Computed values

With EAM (force field), we obtain for TiTaMoAl in F-43m a mean atomic volume of 17.5 Å³/atom.